Calculated properties

MoO(OH)Cl* decomposition to MoO(OH)* + Cl* over Mo/N-terminated β-Mo2N(001)
functional: optB88-vdW//rev-vdW-DF2
remark: this method puts whole depositions too far uphill
surface reaction energy ΔE, each adsorbate in its own cell: -0.29 eV

H-transfer step from adsorbed CH3NH2 to the Ru(10-15) surface, CH3NH2* → CH3NH* + H*
functional: rev-vdW-DF2
remark: not checked against measurements
surface reaction energy ΔE, each adsorbate in its own cell: -0.55 eV

reaction Hf(N(CH3)2)(NH2)* → Hf(N(CH3)2)* + NH2* on Hf/N-terminated HfN(100)
functional: optB88-vdW//rev-vdW-DF2
remark: this method puts whole depositions too far uphill; the program warned about an electronic state
surface reaction energy ΔE, each adsorbate in its own cell: 1.37 eV

O-transfer step from adsorbed CH2CHCH(CH2)O to the Ir(111) surface, CH2CHCH(CH2)O* → CH2CHCHCH2* + O*
functional: RPBE//rev-vdW-DF2
remark: not checked against measurements
surface reaction energy ΔE, each adsorbate in its own cell: -0.38 eV

Al(CH3)2Cl* + TaBr5* → Al(CH3)2BrCl* + TaBr4* step on the (110) surface of Al3Ta with Al termination
functional: rev-vdW-DF2
remark: this method puts whole depositions too far uphill
surface reaction energy ΔE, each adsorbate in its own cell: -0.90 eV

I-transfer step from adsorbed ZnI2 to the Mo(110) surface, ZnI2* → ZnI* + I*
functional: RPBE//rev-vdW-DF2
remark: this method puts whole depositions too far uphill; a bond is so stretched that an adsorbate may be little more than its pieces
surface reaction energy ΔE, each adsorbate in its own cell: -0.46 eV

Ge(110) surface with all other surface sites capped by H, reaction SiCl2(g) → SiCl2* (addition to dangling bonds; the Si atom bridges the two sites) at two bonded surface atoms (bare Ge and bare Ge), 1.36 nm² surface cell
functional: rev-vdW-DF2//r2SCAN+rVV10
remark: not checked against measurements
overall reaction energy, from the separated reactants to the product: -1.24 eV

β-Si3N4(0001) surface with 6.0 NH2 and 6.0 NH groups per nm², etch step (*N)2(*NH)SiF + CH2F2(g) → (*N)2SiF2 + *NH(CH2F) (CH2F2 breaking the Si-N back bond (to *NH)), 1.50 nm² surface cell
functional: RPBE//r2SCAN+rVV10
remark: not checked against measurements; other bonds change too
reaction energy ΔEr from the isolated reactants to the product: 2.91 eV
minimum ΔE_rxn over the sites sampled (separated reactants → product): 2.97 eV

4H-SiC(0001) slab whose top-layer Si atoms are each capped with a single H, etch step (*C)3SiH + F2(g) → (*C)2SiHF + *CF (F2 breaking the Si-C back bond), 0.98 nm² surface cell
functional: r2SCAN+rVV10
remark: not checked against measurements; a ligand bridges two atoms, which the equation doesn't show; on the hexagonally stacked one of this polytype's two terraces
energy of the product state with respect to the non-interacting reactants: -2.16 eV

H-transfer step from adsorbed CH2C(O)O to the Rh(111) surface, CH2C(O)O* → CHC(O)O* + H*
functional: rev-vdW-DF2
remark: not checked against measurements
surface reaction energy ΔE, each adsorbate in its own cell: 0.26 eV

cleavage of chlorine from surface-bound MoCl2, with MoCl and Cl both staying adsorbed, on tetragonal MoSi2(112) terminated by silicon
functional: RPBE//rev-vdW-DF2
remark: this method puts whole depositions too far uphill
surface reaction energy ΔE, each adsorbate in its own cell: -0.37 eV

glassy MgSiO3, reaction Si-O + NH3 → Si-NH2 + H-O of one molecule with one Si-O bond, for cleavage of one typical 1.62 Å bond between the Si under attack (bound to 4 O) and the departing O (bound to 1 Si and 3 Mg, at 80°, 128° and 139° to that bond)
functional: rev-vdW-DF2 on r2SCAN+rVV10 geometries
remark: the same calculation in r2SCAN+rVV10 missed its lab check on reaction energies; a learned potential made the glass; other bonds change too; the search is unsure in glasses with a metal; includes a settling of the glass itself; counted from a lower form of the glass
reaction energy ΔE referenced to the isolated molecule and the bare glass, negative if favorable: 1.97 eV

amorphous Al2O3 surface bearing 7.2 OH groups per nm², reaction O-H* + WCl5 → O-WCl4* + HCl at a full inhibitor layer of aniline (bound by aniline + OH* → C6H6N* + H2O; 4.5 per nm²), less one molecule per cell,, 1.11 nm² supercell
functional: rev-vdW-DF2//r2SCAN+rVV10
remark: not checked against measurements; a surface atom is drawn up, over an unknown barrier; one patch of a glass that a learned potential made; the slab has a lower form
energy change of reaction from isolated reactants to adsorbed products: 0.31 eV
reaction energy from the separated reactants to the separated products: 0.65 eV

the reaction AlH2(acac)* → AlH2* + acac* on Al/Ni-terminated NiAl(110), acac: acetylacetonate
functional: RPBE//rev-vdW-DF2
remark: this method puts whole depositions too far uphill
surface reaction energy ΔE, each adsorbate in its own cell: 1.32 eV

cleavage of chlorine from surface-bound SiBrCl2, with SiBrCl and Cl both staying adsorbed, on TaSi2(10-12) terminated by silicon
functional: rev-vdW-DF2
remark: not checked against measurements
surface reaction energy ΔE, each adsorbate in its own cell: -0.18 eV

bond scission of adsorbed SiCl3N(CH3)2 that gives N(CH3)2* and SiCl3* on Si-terminated C54-type TiSi2(111)
functional: optB88-vdW//rev-vdW-DF2
remark: not checked against measurements
surface reaction energy ΔE, each adsorbate in its own cell: -0.42 eV

elementary step SiHN(CH3)2* → N(CH3)2* + SiH* over silicon-terminated ZrSi2(021) indexed with c < a < b
functional: rev-vdW-DF2
remark: not checked against measurements
surface reaction energy ΔE, each adsorbate in its own cell: -0.82 eV

reaction Al(N(CH3)2)2(Me-amd)* → Al(N(CH3)2)2* + Me-amd* on Al-terminated RuAl(100), Me-amd: N,N'-dimethylacetamidinate
functional: optB88-vdW//rev-vdW-DF2
remark: this method puts whole depositions too far uphill
surface reaction energy ΔE, each adsorbate in its own cell: -0.20 eV

reaction C2H4* → 2 CH2* on Al-terminated θ-CuAl2(001)
functional: rev-vdW-DF2
remark: not checked against measurements
surface reaction energy ΔE, each adsorbate in its own cell: -0.65 eV

BHOCH(CH2N(CH3)2)(CH3)* → dmap* + BH* on Cu(111), dmap: 1-dimethylamino-2-propoxide
functional: r2SCAN+rVV10//rev-vdW-DF2
remark: not checked against measurements
surface reaction energy ΔE, each adsorbate in its own cell: 0.92 eV

bare W(110) slab, reaction HfI4 → HfI3* + I* at a full inhibitor layer of pyridine (bound by pyridine → C5H4N* + ½ H2; 4.7 per nm²), less one molecule per cell,, 1.48 nm² supercell
functional: rev-vdW-DF2//r2SCAN+rVV10
remark: not checked against measurements; the inhibitors move aside, over an unknown barrier
energy change of reaction from isolated reactants to adsorbed products: -2.41 eV

a-MoO3 surface (4.1 OH nm⁻²) representing the native oxide of molybdenum, reaction pyridine → C5H5N(H)* (in which the surface's O-H bond parts, with what it took from the surface in brackets), 1.46 nm² supercell
functional: ωB97M-V//r2SCAN+rVV10
remark: not checked against measurements; one patch of a glass that a learned potential made; other bonds change too
energy change of reaction from isolated reactants to adsorbed products: -1.75 eV

the reaction CH3F* → CH3* + F* on N-terminated ε-TaN(10-11)
functional: rev-vdW-DF2
remark: not checked against measurements
surface reaction energy ΔE, each adsorbate in its own cell: -2.94 eV

methylated amorphous SiO2 as a model for SiOCH, with 2.8 Si–CH3 nm⁻² and 1.4 OH nm⁻², reaction OH* + aniline → NHPh* + H2O, 1.45 nm² supercell
functional: ωB97M-V//r2SCAN+rVV10
remark: not checked against measurements; one patch of a glass that a learned potential made; the slab may have a lower form
energy change of reaction from isolated reactants to adsorbed products: -0.31 eV
reaction energy from the separated reactants to the separated products: 0.11 eV
energy cost of desorbing the volatile by-product: 0.41 eV